Calculated properties

Q: What does r2SCAN+U give for Mg₄Fe₈S₇O₃₂SeF₈ (P1)?
A: The largest atomic moment is 3.50 μB, the magnetisation is 0.00 T and the lead of parallel spins over the best other order is -6 meV per magnetic atom.

Task: estimate the r2SCAN result for SrSiO₃ (Pm-3m).
Answer: density 5.55 g/cm³, energy above competing phases 278 meV/atom and cohesive energy 5.99 eV/atom
Experimentally, SrSiO3 (monoclinic, C2/c) has a density of 3.65 g/cm³.

Q: What does HSE06 give for Na6HgTe3 (I4/mmm)?
A: The calculated least direct gap is 1.73 eV.

Task: estimate the r2SCAN result for LuCoC2 (Amm2).
Answer: bulk modulus 189 GPa

Task: estimate the HSE06 result for MgCdZnTeO6 (Pna21).
Answer: calculated band gap 3.22 eV

Q: What does r2SCAN give for MgCrB4 (Immm)?
A: The formation energy is -0.26 eV/atom.

Q: What does r2SCAN give for the (001) facet of SrHfN₂ (strontium hafnium nitride) (P4/nmm) (remark: on (001), C next to Sr, H to N and Sr)?
A: The barrier to splitting gaseous CH4 in r2SCAN is 0.44 eV, the barrier to splitting adsorbed CH4 in r2SCAN is 0.58 eV and the transition-state energy for splitting CH4 in r2SCAN is 0.44 eV.

Q: What does r2SCAN give for Ce₃P₄O₁₆ (P3₂21)?
A: The volume is 16.0 Å³/atom.